Simulation summary

According to LAK, scheelite lutetium orthovanadate has an effective mass of electrons of 2.18 m_0.

According to AK13, MgCd2Hf3N6 [P31m] has an effective mass of electrons of 0.36 m_0.

At the rVV10 level, a two-dimensional structure of TiGeTe4 [Cmc21] (number of layers: 1) shows an effective mass of electrons of 0.47 m_0.

At the r2SCAN+D3(BJ) level, HgSrO2 [R-3m] shows an effective mass of electrons of 0.59 m_0.

At the rVV10 level, Zr4Se2TeS5 [Cm] shows an effective mass of electrons of 0.65 m_0.

According to rVV10, YHBrI [P63mc] has an effective mass of electrons of 0.86 m_0.

According to HISS, PbBiO2F [P21/m] has an effective mass of electrons of 0.54 m_0.

According to DFT-LDA, MgAu2F8 [C2/m] (remark: doubtful) has an effective mass of electrons of 1.22 m_0.